{"compound": "hydrogen-passivated germanium (111) surface", "system": "reaction SiH3CH3(g) + H* → SiH2CH3* + H2(g) (exchange with a surface group; the two bonds swap partners) at a surface Ge atom, 1.25 nm² cell", "method": "ωB97M-V//r²SCAN+rVV10", "remark": "not checked against measurements", "transition-state energy relative to the adsorbed state [eV]": 2.60, "ETS − E(separated reactants) [eV]": 2.38, "reverse reaction barrier relative to the adsorbed product state [eV]": 2.73, "overall activation energy, largest rise from any state to a later one, with desorption included [eV]": 2.60}
{"compound": "α-cristobalite SiO2(101) with 4.9 Q3 silanols (single Si-OH) per nm²", "system": "reaction O-Co(C5H5)* + MeOH → O-Co(OMe)* + CpH (co-reactant's ligand exchange; following O-H* + CoCp2 → O-Co(C5H5)* + CpH; the grafted Co is bonded to one O and one OH of the surface), 1.63 nm² cell", "method": "RPBE//r²SCAN+rVV10", "remark": "r2SCAN+rVV10 missed its lab check on barriers; a spin crossing wasn't calculated; its electronic state is in doubt; the reference surface isn't in its lowest form; the reference surface relaxed to a lower form", "transition-state energy relative to the adsorbed state [eV]": 1.48, "overall activation energy, largest rise from any state to a later one, with desorption included [eV]": 1.48}
{"compound": "slab of Si(111) in which every first-layer atom is bonded to one OH", "system": "etch step (*Si)3Si(OH) + HF(g) + HF(g) → (*Si)3SiF + HF(g) + H2O(g) (HF replacing OH, with a second HF as the proton's relay), 1.15 nm² cell", "method": "r²SCAN+rVV10", "remark": "this method missed its lab check on barriers; a higher saddle may lie on the way", "intrinsic activation barrier (referenced to the adsorbed reactants) [eV]": 1.04, "energy of the transition state with respect to the infinitely separated reactants [eV]": -0.66, "activation energy of the reverse reaction starting from the adsorbed products [eV]": 1.09, "overall activation energy (maximum energy rise from any state to any later state, desorption included) [eV]": 1.44}
{"compound": "β-Si3N4(0001) terminated with 6.0 NH2 and 6.0 NH groups per nm²", "system": "reaction N-SiH(NMe2)2* + NH2 → N-SiH(NMe2)(NMeCH2)* + NH3 (hydrogen abstraction by a radical; following N-H* + SiH(NMe2)3 → N-SiH(NMe2)2* + HNMe2; the grafted Si is bonded to one NH of the surface), 1.50 nm² cell", "method": "HSE06-D3(BJ)//r²SCAN+rVV10 with a CCSD(T) cluster correction", "remark": "not checked against measurements; a lower path may exist", "transition-state energy above the adsorbed reactants [eV]": 0.13, "barrier height measured from the separated reactants [eV]": 0.19, "reverse barrier height measured from the adsorbed product state [eV]": 1.04, "overall activation energy (maximum energy increase from any state to any later state, including desorption) [eV]": 0.19}
{"compound": "(100)-oriented Si0.5Ge0.5 with a 2×1 surface whose dimer atoms each carry one F", "system": "etch step (*Ge)(*Si)GeF2 + HF(g) → (*Ge)GeF3 + *SiH (HF breaking the Ge-Si back bond; once the site has reacted with 1 F2), at the Ge that starts bonded to F at 1.72, F at 1.78, Si at 2.40 and Ge at 2.43 Å, whose 2.40 Å bond breaks, 1.22 nm² cell", "method": "r²SCAN+rVV10", "remark": "this method missed its lab check on barriers; one random arrangement of the alloy", "intrinsic activation barrier (referenced to the adsorbed reactants) [eV]": 1.93, "energy of the transition state with respect to the infinitely separated reactants [eV]": 1.36, "Ea,rev [eV]": 1.62}